First-principles data

When Ge2Pb7C [R3m] is calculated with GGA-PBEsol (remark: without LO-TO splitting), the top optical phonon is 426 cm⁻¹.
We ran r²SCAN on ordered Sr0.75Ca0.25Br2 [I4/mmm] (uniaxial [001] strain of +3%, laterally clamped) and found that its energy relative to the unstrained cell is 5.857 meV/atom and its uniaxial stress, positive in tension is 1.845 GPa.
We ran HSEsol on Sn2Ge3S2Se3 [R3m] (under uniaxial strain of -2.25% in the [0001] direction) and found that its volume is 22.6 Å³ per atom.
We ran BEEF-vdW on RuAu3 [Cmmm] and found that its energy of formation is 0.33 eV per atom.